Calculated properties

When CaTiIrIn (F-43m, #216) is calculated with WC (remark: doubtful: it includes the strain energy of another functional's geometry), the energy of formation is -0.3 eV/atom.
When Nb4SnC2P (P-6m2, #187) is calculated with DFT (r2SCAN), the energy of formation is -0.7 eV/atom.
We ran SCAN+rVV10 on Nb2Se (P4/nmm, #129) and found that its energy of formation is -0.6 eV/atom.
When Pt2Si (P-62m) is calculated with MACE-MPA-0 (machine-learned potential), the energy of formation is -0.6 eV/atom. Experiment gives Pt2Si (I4/mmm) a formation enthalpy of -213 kJ/mol (298 K).
We ran BLYP+D3 on Al2Se2ClBr (Cm, #8) and found that its energy of formation is -1.4 eV/atom.
When Sn2PtSe6 (P-3m1) is calculated with DFT (r2SCAN) (remark: doubtful: it includes the strain energy of another functional's geometry), the energy of formation is -0.4 eV/atom.
When stannite-type copper zinc silicon sulfide is calculated with DFT (r2SCAN), the energy of formation is -0.7 eV/atom.
When La6Sb3Se2S (C2/m, #12) is calculated with mBEEF, the energy of formation is -1.8 eV/atom.
We ran r²SCAN+D4 on CuAlSeS (Pm, #6) and found that its energy of formation is -0.7 eV/atom.
We ran SCAN on ScRhCd4 (F-43m, #216) (remark: doubtful: it includes the strain energy of another functional's geometry) and found that its energy of formation is -0.2 eV/atom.
When TiWN (P31m, #157) is calculated with hybrid DFT (HSE06) (remark: doubtful: it includes the strain energy of another functional's geometry), the energy of formation is -0.9 eV/atom.
When Fe9AlZn2 (P-3m1, #164) is calculated with DFT (LDA) (remark: doubtful: it includes the strain energy of another functional's geometry), the energy of formation is 0.0 eV/atom.
We ran r²SCAN+SOC on Hg2ZnSSe2 (Imm2, #44) and found that its energy of formation is -0.5 eV/atom.
When Ni5Ag3 (Cmmm, #65) is calculated with AM05 (remark: doubtful: it includes the strain energy of another functional's geometry), the energy of formation is 0.3 eV/atom.
When Zr2Si (dizirconium silicide) (I4/mcm, #140) is calculated with r²SCAN+rVV10, the energy of formation is -0.9 eV/atom. Measurements on it find a formation enthalpy of -50 kcal/mol (CuAl2 type, 298 K).
When Sr2CaSe3 (P-3m1, #164) is calculated with DFT-PBEsol, the energy of formation is -2.1 eV/atom.
When MgYScCo2 (I-4m2, #119) is calculated with mBEEF (remark: doubtful: it includes the strain energy of another functional's geometry), the energy of formation is 0.0 eV/atom.
When Ta4NiAl (I422, #97) is calculated with hybrid DFT (HSE06), the energy of formation is -0.2 eV/atom.
When HgMg3STe3 (Amm2, #38) is calculated with r²SCAN+rVV10, the energy of formation is -0.9 eV/atom.
When Mg4S2SeTe (Cm, #8) is calculated with MS0 (remark: doubtful: it includes the strain energy of another functional's geometry), the energy of formation is -1.3 eV/atom.
We ran hybrid DFT (HSE06) on BaAg2SiSeS3 (Cm, #8) and found that its energy of formation is -1.0 eV/atom.
When Ca4N2ClI (R-3m) is calculated with r²SCAN+D3(BJ)-ATM, the energy of formation is -1.7 eV/atom.
We ran MS0 on NbW2MoSi8 (Cmmm, #65) and found that its energy of formation is -0.2 eV/atom.
We ran hybrid DFT (HSE06) on Ag6SbAsO8 (P23, #195) and found that its energy of formation is -0.6 eV/atom.